DFT results

Q: What does optB86b-vdW give for the CuIrS2 (11-20) surface (space group R-3m) (7.1 Å film) (remark: doubtful: it includes the strain energy of another functional's geometry)?
A: The E_surf is 1.1 J m⁻².

Task: estimate the LDA result for the (100) surface of Ga2BiSbO8 (space group Cmmm) (9.7 Å film) (remark: doubtful: it includes the strain energy of another functional's geometry).
Answer: E_surf 1.9 J m⁻²

Task: estimate the PBEsol result for the ScTi4Ir5 (110) surface (space group P4/mmm) (6.2 Å film).
Answer: E_surf 2.3 J m⁻²

Q: What does PBEsol give for the SrMgGaGe2 (100) surface (space group I-4m2) (4.3 Å film)?
A: The E_surf is 0.8 J m⁻².

Task: estimate the HSE06 result for the (100) surface of Pb4SSe3 (space group P21/m) (8.6 Å film).
Answer: E_surf 0.2 J m⁻²

Task: estimate the mBEEF result for the Pt3CuAl6 (11-20) surface (space group P3m1) (8.4 Å film) (remark: doubtful: it includes the strain energy of another functional's geometry).
Answer: E_surf 1.5 J m⁻²

Task: estimate the PBEsol result for the Co2ZrGe2 (100) surface (space group I4/mmm) (7.5 Å film).
Answer: E_surf 2.4 J m⁻²

Q: What does vdW-DF3-opt2 give for the (001) surface of pyrite-type FeTe2 (space group Pa-3) (15.4 Å film) (remark: doubtful: it includes the strain energy of another functional's geometry)?
A: The E_surf is 1.0 J m⁻².

Task: estimate the HSE12s result for the BaZnIn4 (110) surface (space group Cmcm) (9.0 Å film) (remark: doubtful: it includes the strain energy of another functional's geometry).
Answer: E_surf 0.5 J m⁻²

Task: estimate the HSE06 result for the dihafnium silicide (10-10) surface (space group P-62m) (12.5 Å film) (remark: doubtful: it includes the strain energy of another functional's geometry).
Answer: E_surf 2.3 J m⁻²

Task: estimate the r²SCAN result for the CaIr2Sn2 (110) surface (space group P4/nmm) (4.4 Å film).
Answer: E_surf 0.9 J m⁻²

Task: estimate the PBEsol result for the CsTl2NbTe4 (100) surface (space group I-42m) (12.3 Å film).
Answer: E_surf 0.2 J m⁻²